Compound  Case  Method  Remark  log10 of the first-order pre-exponential factor for reaction of the adsorbed species in s⁻¹ at 250 °C  log10 of the rate constant from the adsorbed state in s⁻¹ at 250 °C
amorphous SiO2 with 4.1 OH per 100 Å² of surface  reaction O-[C3H9Si]* + Ru(EtCp)2 → O-Ru(EtCp)* + [C3H9Si]EtCp (Ru(EtCp)2 = bis(ethylcyclopentadienyl)ruthenium) at a full inhibitor layer of (dimethylamino)trimethylsilane (bound by SiMe3(NMe2) + H* → SiC3H9* + C2H7N; 2.8 per nm²), 1.45 nm² surface unit cell, gas-phase pressure of 10 Pa  transition-state theory on r²SCAN+rVV10  not checked against measurements; from a constrained structure, not a true saddle; one patch of a glass that a learned potential made; the slab has a lower form; with estimated vibrations  11.1  -35.9